Computed values

formula; symmetry; case; measured; functional; result
ZnInTe; #38; -; -; r²SCAN+rVV10; "density ρ 6.21 g/cm³; signed distance to the hull of all other phases (positive above) 19 meV/atom; cohesive energy of the solid 2.62 eV per atom; DOS(EF) 0.15 per eV per atom"
S6O18; R-3; -; S6O18 (γ, Pna21): density = 2.29 g/cm³; r²SCAN+D4; "density ρ 2.35 g/cm³; signed distance to the hull of all other phases (positive above) 17 meV/atom"
Ca₅Bi₆NiO₁₂Cl₆; #6; -; -; r²SCAN+rVV10; "density ρ 5.85 g/cm³; signed distance to the hull of all other phases (positive above) 34 meV/atom; cohesive energy of the solid 4.55 eV per atom"
CoCu₂GeAs₃; #2; -; -; r²SCAN+rVV10; "density ρ 7.29 g/cm³; signed distance to the hull of all other phases (positive above) 102 meV/atom; cohesive energy of the solid 3.86 eV per atom; DOS(EF) 0.22 per eV per atom"
Ag2Cu4O4(SeO3); P-1; -; -; r²SCAN+rVV10; "density ρ 6.40 g/cm³; cohesive energy of the solid 3.93 eV per atom"
Co₃Cd₃In₄; #166; -; -; r2SCAN; "density ρ 7.91 g/cm³; cohesive energy of the solid 2.50 eV per atom; DOS(EF) 0.399 per eV per atom"
Ca₂SnSiTe₆; #2; -; -; r2SCAN; "density ρ 4.75 g/cm³; signed distance to the hull of all other phases (positive above) 46 meV/atom; cohesive energy of the solid 3.39 eV per atom; DOS(EF) 0.12 per eV per atom"
IrCuSi₂; #11; -; -; r2SCAN; "density ρ 9.26 g/cm³; signed distance to the hull of all other phases (positive above) 106 meV/atom; cohesive energy of the solid 5.45 eV per atom; DOS(EF) 0.25 per eV per atom"
Fr₂CsAu₃Bi₂; #166; -; -; r2SCAN; "density ρ 8.20 g/cm³; signed distance to the hull of all other phases (positive above) 7 meV/atom"
BiTi₂O₅; #12; -; -; r²SCAN+U+rVV10; "density ρ 6.03 g/cm³; signed distance to the hull of all other phases (positive above) 129 meV/atom"
rutile PtO₂; #136; -; PtO2 (P-3m1): density = 10.2 g/cm³; r2SCAN; "density ρ 11.54 g/cm³; cohesive energy of the solid 4.37 eV per atom; DOS(EF) 0.274 per eV per atom"
Ba₅C₂F₂; #12; -; -; r2SCAN; "density ρ 3.82 g/cm³; cohesive energy of the solid 4.44 eV per atom; DOS(EF) 0.41 per eV per atom"
CaNdNi₆; #160; -; -; r2SCAN; "density ρ 7.71 g/cm³; signed distance to the hull of all other phases (positive above) 4 meV/atom; DOS(EF) 0.65 per eV per atom"
Ni2MnSe3; Pmmn; -; -; r²SCAN+rVV10; "density ρ 5.66 g/cm³; signed distance to the hull of all other phases (positive above) 124 meV/atom; cohesive energy of the solid 3.97 eV per atom; DOS(EF) 0.42 per eV per atom"
CaMnO(SeO₃); #2; -; -; r²SCAN+U; "density ρ 3.86 g/cm³; signed distance to the hull of all other phases (positive above) 107 meV/atom"
Ba₂CuTe₃; #63; NM calculation; -; r2SCAN; "density ρ 5.15 g/cm³; cohesive energy of the solid 3.86 eV per atom; DOS(EF) 0.152 per eV per atom"